HfPtGe2 (Pmn21), (100) slab, 3.8 Å thick film | BLYP (remark: doubtful: it includes the strain energy of another functional's geometry) | surface energy σ: 0.7 J/m2
chalcopyrite AGSe (I-42d), (110) slab, 8.4 Å thick film | DFT-PBEsol | CBM depth below vacuum: 4.3 eV